[DFT-r2SCAN] Zr-Ag-Zn compound ZrAgZn (P63/mmc, #194): bulk resistivity at room temperature = 33.0 μΩ-cm